First-principles data

With Stillinger-Weber (force field), we obtain for trigonal ordered Cd0.5Hg0.5S0.75Te0.25 (#156) a min. optical phonon freq. at Γ (imag. as negative) of 39.52 cm-1.

With PET-OMat-S (machine-learned potential), we obtain for Ni7Ge2Si2 (P3m1) a min. optical phonon freq. at Γ (imag. as negative) of 44.10 cm-1.

With RPBE, we obtain for a 2D form of germanium a min. optical phonon freq. at Γ (imag. as negative) of -134.9 cm-1.

Calculations on monoclinic Ge1 O6 Si2 (#5) (shear strain of +1.5% between the [010] and [100] directions) with PBEsol yield a min. optical phonon freq. at Γ (imag. as negative) of 118.3 cm-1.